Calculations on a Pb_Y center in rhombohedral YOF (space group R-3m) with HSE06 yield a distance from the Pb atom to its nearest neighbour, O (charge +1) of 2.07 Å, a displacement of the Pb atom from the lattice site (charge +1) of 0.12 Å, a distance from the Pb atom to its nearest neighbour, O (charge -1) of 2.38 Å and a displacement of the Pb atom from the lattice site (charge -1) of 0.01 Å.
Calculations on a Pb_Mg center in normal spinel MgAl2O4 with HSE06 yield a distance from the Pb atom to its nearest neighbour, O (charge +2) of 2.00 Å, a displacement of the Pb atom from the lattice site (charge +2) of 0.01 Å, a distance from the Pb atom to its nearest neighbour, O (charge +1) of 2.10 Å, a displacement of the Pb atom from the lattice site (charge +1) of 0.00 Å, a distance from the Pb atom to its nearest neighbour, O (charge 0) of 2.18 Å and a displacement of the Pb atom from the lattice site (charge 0) of 0.01 Å.